[HSEsol] ordered CsAgBr0.5Cl2.5 [I4mm]: energy of formation = -1.14 eV/atom
[r²SCAN] lithium palladium oxide (Li4Pd3O8) [R-3m]: computed least direct gap = 0.65 eV
[r²SCAN+rVV10] lanthanum gold selenide (LaAuSe2) [Pa-3]: volume = 26.1 Å³/atom
[r²SCAN] sodium mercury sulfide (Na2HgS2) [C2/m]: energy of formation = -0.91 eV/atom